DFT results

Calculations on a C atom (in C6H15HfO3; bonded to 2 H, O and C; one of 3 alike) of the adsorbed product of the step O-H* + Hf(OEt)4 → O-Hf(OEt)3* + EtOH on α-cristobalite SiO2(101) surface with 4.9 single silanol groups per nm² (adsorbed at an areal density of 0.61/nm²) with HSE06 ΔSCF on r²SCAN+rVV10 geometries (remark: not checked against measurements; the product may have lower forms) yield a core-level C 1s binding-energy shift (relative to C bonded to 2 H, O and C in gaseous Hf(OEt)4) of -0.08 eV.
With HSE, we obtain for LaZn2 [Imma] (r2SCAN structure, axes a < c < b) a ballistic conductance per unit area across the (001) plane of 0.463 ×10¹⁵ S/m², a ballistic conductance per unit area across the (100) plane of 0.492 ×10¹⁵ S/m², a ballistic conductance per unit area across the (010) plane of 0.526 ×10¹⁵ S/m², a ballistic conductance per unit area across the (110) plane of 0.534 ×10¹⁵ S/m², a ballistic conductance per unit area across the (101) plane of 0.488 ×10¹⁵ S/m² and a ballistic conductance per unit area across the (011) plane of 0.509 ×10¹⁵ S/m².
With GGA-PBEsol, we obtain for barium-doped tetragonal Hf0.5Zr0.5O2 (space group P42/nmc) with Ba on 3.12% of its cation sites and compensating vacancies on 1.56% of its O sites (+3% biaxial strain relative to the polar phase's (001) plane, lowest-energy orientation for this phase, one Zr16Hf15BaO63 SQS cell) (remark: not checked against measurements; the tetragonal cell is distorted, and is tetragonal only on average) an average high-frequency dielectric constant ε∞ of 5.16.
Calculations on gaseous C6H6 (name: benzene) with ωB97M-V//ωB97X-D3(BJ) yield a contribution of carbon 2p atomic orbitals to the molecular orbital that loses an electron on vertical ionization of 98 % and a r_rms of the orbital vacated on vertical ionisation of 1.8 Å.
With r²SCAN ΔSCF on HSE06 geometries, we obtain for a Si atom (bonded to 1 F at 1.60 Å and 3 Si at 2.34 to 2.40 Å; bonded to the added F; 1.4 Å into the Si from the interface) at a Si dangling bond (backed by three Si) with added F (charge 0; 0.6 Å into the Si from the interface) in a stack of nitrided SiO2 film on the Si(001) substrate (remark: atoms' shifts narrowly missed their lab check; one small model of the interface; the frozen core made Si's shifts 12% too large in test molecules) a ΔBE(Si 2p) vs. the interior mean of defect-free Si of 1.13 eV.
Calculations on the reaction AlH3I* + Cu* → AlH2I* + CuH* on Al-terminated θ-CuAl2(001) with optB88-vdW//rev-vdW-DF2 (remark: the same calculation in rev-vdW-DF2 missed its lab check; the surface itself rearranges) yield an activation energy Ea (reference: reactants adsorbed separately) of 0.34 eV.
Calculations on monoclinic (P21/c) HfO2 with Ti on 6.25% of the cation sites (clamped to the polar phase's (111) plane at -1% biaxial strain, in its own lowest orientation, one quasi-random Hf30Ti2O64 cell) with r²SCAN+rVV10 (remark: the monoclinic phase is strongly distorted) yield a ⟨Z*⟩ of Ti of 5.23 e, a ⟨Z*⟩ of Hf of 5.21 e and a ⟨Z*⟩ of O of -2.60 e.
Calculations on a Ga atom (neighbours O at 1.86, 1.88 and 1.89 Å; nearest metal Ga at 2.92 Å; 1.85 Å from the defect) with the most spin in its sphere at an O vacancy (charge +1; the missing O was bonded to 3 Ga; nearest metals Ga at 1.8 Å, Ga at 1.8 Å, Ga at 1.9 Å, Ga at 3.4 Å and Ga at 3.5 Å) in Ga2O3 in the amorphous state with r²SCAN (remark: not checked against measurements; a learned potential made the glass; this method's Ga and In couplings were 30 to 70% too small in two measured radicals; the isotropic part lacks core polarization; this form is never the stable one in HSE06) yield a ⁶⁹Ga isotropic hyperfine coupling constant of 2508 MHz, a ⁶⁹Ga hyperfine tensor eigenvalue closest to zero of 2433 MHz, a ⁶⁹Ga HFC tensor principal value of intermediate magnitude of 2434 MHz and a principal value of A(⁶⁹Ga) with the largest magnitude of 2657 MHz.
Calculations on the gas-phase reaction Pt(CH2CHCH2)2 → PtH(CH2CHCH2) + CH2CCH2 with optB88-vdW//PBE0-D3(BJ) (remark: the same calculation in ωB97M-V missed its lab check on main-group barriers; the saddle lies below the separated products; a bond opens before this saddle, over an unknown barrier) yield an Eyring activation enthalpy at 298 K (single step) of 122.7 kJ/mol.
Calculations on gaseous SnH2I2⁺ (doublet, cation of: dihydridodiiodotin) with ωB97X-D3(BJ) yield a Sn–H interatomic distance (central atom to ligand) of 1.675 Å, a Sn–I interatomic distance (central atom to ligand) of 2.674 Å, a H-Sn-H bond angle of 125 degrees, a minimum H-Sn-I angle of 111 degrees, a maximum bond angle θ(H-Sn-I) of 112 degrees and an I-Sn-I bond angle of 74 degrees.
With LAK on r²SCAN geometries, we obtain for an O atom (bonded to 1 In, 1 Ga and 1 Zn; 1.69 Å from the defect) at interstitial H (charge +1; as a hydroxyl; nearest metals Zn at 2.4 Å, Ga at 2.5 Å, Ga at 2.5 Å, In at 2.6 Å and In at 3.0 Å) in amorphous InGaZnO4 of low density (5.53 g/cm³) (remark: such values missed their lab check; a learned potential made the glass) a ¹⁷O quadrupole coupling constant (C_Q) of 5.47 MHz.
Calculations on the reaction Ta(SH)2(g) + e⁻ → Ta(SH)(g) + SH⁻(g) with r²SCAN-D4//ωB97X-D3(BJ) (remark: not checked against measurements; a ground state's spin is unsure) yield a thermodynamic energy threshold E_thr at 0 K of 1.81 eV.
Calculations on MoCl5 adsorbed on bare CoSi2(111), ending in a Si-Co-Si trilayer (coverage 0.91 per nm², intact) with rev-vdW-DF2 (remark: at best metastable, as a reacted form is lower in r2SCAN+rVV10) yield a shortest Mo-Si bond length between adsorbate and surface of 2.47 Å.
Calculations on the fluorine-decorated oxygen vacancy close to the a-Al2O3/bixbyite-In2O3(001) interface (in bixbyite In2O3, 2.4 Å from interface 1) with r²SCAN (remark: one site in one model; not checked against measurements) yield a binding energy (positive if bound) relative to interstitial F 7.2 Å into the bixbyite In2O3 (Fermi level at the VBM of bixbyite In2O3) of 1.92 eV, a binding energy (positive if bound) relative to interstitial F 7.2 Å into the bixbyite In2O3 (Fermi level at mid-gap of bixbyite In2O3) of 3.04 eV and a binding energy (positive if bound) relative to interstitial F 7.2 Å into the bixbyite In2O3 (Fermi level at the CBM of bixbyite In2O3) of 3.04 eV.
Calculations on a Si dangling bond (three O back bonds) near the interface of SiO2 with the polar faces of 4H-SiC (4.6 Å into the amorphous SiO2 from interface 1, the Si face, (0001), of 4H-SiC against SiO2, total charge 0, reaction: Si• + HF → Si-F + H) with r²SCAN + harmonic transition-state theory (remark: one path at one site in one model; the released atom ends up bonded, not free; an end point may not be fully relaxed; more than one step, with one saddle converged; the reactants have a lower arrangement; only H's modes are counted; no tunnelling; not checked against measurements) yield a forward H/D kinetic isotope effect at 125 °C of 4.7 and a forward H/D kinetic isotope effect at 400 °C of 2.7.
Calculations on an m-Hf0.5Zr0.5O2 (011) slab in vacuum (P21/c, 8 cation layers) (alternating Hf/Zr layers, coverage of 2 H2O per 38 Å² surface cell on each side) with r²SCAN+rVV10 (remark: not checked against measurements; sensitive to the arrangement of H) yield an average bond length d_avg in cation layer 7 counted from the side where the vacuum level is higher of 2.126 Å and an average bond length d_avg in cation layer 8 counted from the side where the vacuum level is higher of 2.100 Å.
With r²SCAN, we obtain for a N-on-Si antisite defect in beta-Si3N4 [P6_3/m] (lowest-energy configuration for each charge state) (remark: not checked against measurements) a defect relaxation volume for q = 0 of -5.4 Å³.
Calculations on a Ga atom (neighbours O at 1.89, 1.89, 1.93, 2.00 and 2.11 Å; nearest metal Ga at 2.99 Å; 2.66 Å from the defect) at interstitial H (charge 0; as H on metal; nearest metals Zn at 1.8 Å, Ga at 2.6 Å, Ga at 2.7 Å, Ga at 2.9 Å and Zn at 3.1 Å) in amorphous oxide with a metal composition of In:Ga:Zn = 2:3:1 with HSE06 on r²SCAN geometries (remark: a learned potential made the glass; this method's Ga and In couplings were 30 to 70% too small in two measured radicals; the isotropic part lacks core polarization; this form is never the stable one in HSE06) yield a ⁶⁹Ga isotropic hyperfine coupling constant of -26.7 MHz, a ⁶⁹Ga hyperfine tensor eigenvalue closest to zero of -26.0 MHz, a ⁶⁹Ga HFC tensor principal value of intermediate magnitude of -26.8 MHz and a principal value of A(⁶⁹Ga) with the largest magnitude of -27.2 MHz.
With r²SCAN + T-matrix and Boltzmann transport, we obtain for a Sb-on-B substitution in cubic BAs (q = +1, S = 1/2, no scattering by free electrons or holes) (remark: this method missed its lab check on dopants that give free carriers; leaves out scattering by the defect's spin or reorientation; rough, as it's largely extrapolated to long waves) a lattice part of the thermal conductivity at 300 K with 1 × 10²¹ defects per cm³ of 26.5 W/m·K.
Calculations on MoO2Br adsorbed on Mo(110) already carrying 10.7 O adatoms per square nanometre (slab cell with a surface area of 1.12 nm²) with r²SCAN+rVV10//rev-vdW-DF2 (remark: the same calculation in rev-vdW-DF2 missed its lab check on clean surfaces; the layer rearranges into a higher form than its reference, and a lower one may exist; the layer has a lower arrangement that the search missed) yield an E_ads (negative if bound) of -4.30 eV.
Calculations on a Co-on-Ti substitution in anatase TiO2 (lowest-energy configuration for each charge state) with HSE (remark: the supercell may bias an open shell's anisotropy; not checked against measurements) yield an ε(-1/-2) − E_VBM at ΔV/V = -1.5% (hydrostatic) of 2.443 eV, a (-1/-2) charge transition level above the VBM at -2% biaxial strain in the (001) plane of 2.611 eV and a thermodynamic transition level (-1/-2) relative to the valence band maximum, uniaxial stress along [100] giving -1% strain, energetically preferred orientation of 2.443 eV.
Calculations on CH2C(C)O(a) → CH2(a) + CCO(a) on the ruthenium (0001) surface with RPBE//rev-vdW-DF2 yield an activation energy from the adsorbed reactant of 0.41 eV.
Calculations on an extra Pt atom in amorphous Ta36Si14N50 (relaxed from the largest voids, mean over sites) with PBEsol on r²SCAN geometries (remark: the same calculation in r2SCAN missed its lab check; a learned potential made the glass; the glass settled further at some sites; single hops understate the barrier to diffusion) yield a min Em (single hop) of 1.16 eV and a solution energy at the saddle point of the lowest-barrier hop, relative to bulk Pt of 1.26 eV.
Calculations on amorphous Sc20Al80 (melt-quenched) with GGA-PBEsol (remark: a learned potential made the glass) yield a typical nearest-neighbour Sc–Sc separation of 3.34 Å, a characteristic distance from Sc to its nearest Al neighbour of 2.84 Å and a typical nearest-neighbour Al–Al separation of 2.64 Å.
With PBEsol + Landauer transport, we obtain for the Σ9 (110) twist grain boundary in fcc Al (remark: the same calculation in r2SCAN missed its lab check) a RA of 0.427 fΩ m², an average probability of electron reflection of 38.3 % and a ballistic Landauer conductance per unit area of 0.8965 ×10¹⁵ S/m².
With HSE06-D3(BJ)//r²SCAN+rVV10, we obtain for the reaction Cl* + H* → HCl(g) (recombinative desorption) at neighbouring atoms of two dimers in one row (Ge-Cl and Ge-H) on otherwise clean Ge(001)-2×1 in which the first atom's dimer partner is one C atom (in-plane supercell area 2.56 nm²) (remark: not checked against measurements) a reaction energy with products at infinite separation of 1.54 eV, a ΔEr to the adsorbed product state, prior to desorption of 1.41 eV and a desorption energy of the volatile product of 0.13 eV.
With rev-vdW-DF2, we obtain for the reaction SiBr* + H* → HBr* + Si* on Si-terminated TiSi(210) (axes b < c < a) (remark: this method missed its lab check; only an estimate, as no saddle converged) an activation energy Ea (reference: reactants adsorbed separately) of 1.20 eV.
Calculations on the gas-phase dissociation Et2O → CH3CH2OCH2CH2 + H (parent molecule: diethyl ether) with ωB97M-V//ωB97X-D3(BJ) (remark: not checked against measurements) yield a ΔE_diss(0 K) of 4.32 eV.
With GGA-PBEsol, we obtain for the CsCl-type RuAl(110) / about 10 Å of melt-quenched Ta2N / CsCl-type RuAl(110) junction (lowest-energy structure of 3 small-cell samples, stack written from bottom to top, close-packed directions parallel) (remark: the same calculation in r2SCAN missed its lab check; a learned potential made the glass; the film has at least partly crystallized) a rigid W_sep at the weakest rigid cut of 4.39 J m-2, a relaxed work of separation at the weakest unrelaxed cut of 4.23 J m-2, a rigid work of separation (between the lower RuAl and the Ta2N) of 5.57 J/m² and a rigid work of separation (between the Ta2N and the upper RuAl) of 5.20 J/m².
With HSE06-D3//r²SCAN+rVV10, we obtain for benzotriazole adsorbed on hydroxylated monoclinic ZrO2(-111), with 4.5 bridging OH per nm² (coverage 0.75 per nm², reacted: split into C6H4N3 (on Zr) and H (on O), 1 N-H bond opened) (remark: not checked against measurements; other products may be lower) a reaction energy for chemisorption from the gas, with reaction at the surface (negative = exothermic) of -2.25 eV.
Calculations on a H interstitial defect adjacent to a F interstitial defect in bixbyite In2O3 [Ia-3] (charge +1, spin 1/2, about C1 symmetry, nucleus: In with 6 O at 2.08 to 2.27 Å, 2.27 Å from the atom with the most spin) with PBEsol on HSE06 geometries (remark: the defect's images may have set the spin's place; the isotropic part lacks core polarization) yield an isotropic part of the ¹¹⁵In hyperfine interaction of -90.8 MHz and a ¹¹⁵In dipolar hyperfine coupling T (A∥ = A_iso + 2T) of -1.62 MHz.
With r²SCAN, we obtain for slip by 1/2[11-1] on the (112) plane in RhAl [Pm-3m] (remark: not checked against measurements) a theoretical shear strength from the maximum slope of the γ-surface slip path, with relaxation only perpendicular to the slip plane of 15.34 GPa and a generalized stacking fault energy (GSFE) at the end of the slip path, relaxed only normal to the fault plane of 1567 mJ/m².